An In atom (bonded to 5 O; 3.85 Å from the defect) at an O vacancy (charge 0; the missing O was bonded to 3 In; nearest metals In at 1.5 Å, In at 2.0 Å, In at 2.3 Å, In at 3.4 Å and In at 3.6 Å) in In2O3 with an amorphous structure was studied in r2SCAN (remark: not checked against measurements; a learned potential made the glass; it may ionize in a larger cell; with the core hole its sign may differ), where its initial-state In 1s core-level binding energy shift relative to the In average in the defect-free film equals 0.06 eV and its ΔEB(In 1s, initial state) with respect to the same site in the defect-free cell equals 0.05 eV. Within r2SCAN, an In atom (bonded to 5 O; 2.79 Å from the defect) at interstitial H (charge +1; as a hydroxyl; nearest metals Ga at 2.3 Å, In at 2.7 Å, In at 2.8 Å, Ga at 2.8 Å and In at 3.0 Å) in InGaZnO4 with an amorphous structure (remark: not checked against measurements; a learned potential made the glass; without the cell's charged background, about 0.2 eV higher per unit of positive charge; with the core hole its sign may differ) is found to have an initial-state In 1s core-level binding energy shift relative to the In average in the defect-free film of 0.40 eV and a ΔEB(In 1s, initial state) with respect to the same site in the defect-free cell of 0.14 eV. An In atom (bonded to 6 O; 3.84 Å from the defect) at an O vacancy holding one H (charge -1; as H on metal; the missing O was bonded to 1 In, 1 Ga and 1 Zn; nearest metals Zn at 1.9 Å, In at 2.2 Å, Ga at 2.4 Å, Ga at 3.0 Å and Ga at 3.4 Å) in amorphous 2:1:1 indium-gallium-zinc oxide was studied in r2SCAN (remark: not checked against measurements; a learned potential made the glass; metals trap two of the electrons, and in HSE06 such forms are almost never as stable as charge +1; includes a lasting rearrangement of the glass; without the cell's charged background, about 0.2 eV higher per unit of positive charge; with the core hole its sign may differ), where its initial-state In 1s core-level binding energy shift relative to the In average in the defect-free film equals -0.16 eV and its ΔEB(In 1s, initial state) with respect to the same site in the defect-free cell equals -0.35 eV. Within r2SCAN, an In atom (bonded to 5 O; to 6 O without the defect; 3.14 Å from the defect) at interstitial H (charge -1; as a hydroxyl; nearest metals In at 2.4 Å, In at 2.6 Å, In at 2.6 Å, In at 2.9 Å and In at 3.0 Å) in amorphous indium-zinc oxide (5:1 In:Zn) (remark: not checked against measurements; a learned potential made the glass; it may ionize in a larger cell; metals trap two of the electrons, and in HSE06 such forms are almost never as stable as charge +1; includes a lasting rearrangement of the glass; without the cell's charged background, about 0.2 eV higher per unit of positive charge; with the core hole its sign may differ) is found to have an initial-state In 1s core-level binding energy shift relative to the In average in the defect-free film of 0.21 eV and a ΔEB(In 1s, initial state) with respect to the same site in the defect-free cell of 0.56 eV.